P2Se (P2_1/m)
functional: rSCAN
remark: doubtful: the gap is so narrow that the bands may be inverted
hole eff. mass (directional harmonic avg.): 0.389 m_0

ordered Rb0.75Na0.25I2 (Cm)
functional: HSE
remark: doubtful
hole eff. mass (directional harmonic avg.): 0.336 m_0

CsYSe2 (P-3m1)
functional: DFT-LDA
hole eff. mass (directional harmonic avg.): 0.407 m_0

Al4Te3SeAt4 (P1)
functional: r2SCAN+D3(BJ)
hole eff. mass (directional harmonic avg.): 0.583 m_0
highest Gamma-point phonon wavenumber of the calculated cell: 392.3 cm⁻¹
AlSeAt–AlTeAt mixing energy (C2/m endmembers as reference): 4.885 meV atom⁻¹

Sr3WO6 (C2/m)
functional: r²SCAN
hole eff. mass (directional harmonic avg.): 2.541 m_0
highest Gamma-point phonon wavenumber of the calculated cell: 810.1 cm⁻¹

YInO3 (Pnma)
functional: DFT-LDA
hole eff. mass (directional harmonic avg.): 1.161 m_0

Na2CaMgAs2 (P-4m2)
functional: GGA-PBEsol
remark: doubtful
hole eff. mass (directional harmonic avg.): 2.078 m_0

ordered Cd0.5Hg0.25Mg0.25S0.25Se0.75 (Pm)
functional: r²SCAN
hole eff. mass (directional harmonic avg.): 0.310 m_0
highest Gamma-point phonon wavenumber of the calculated cell: 315.6 cm⁻¹
Cd3MgSSe3–Hg3MgSSe3 mixing energy (Pm endmembers as reference): 2.993 meV atom⁻¹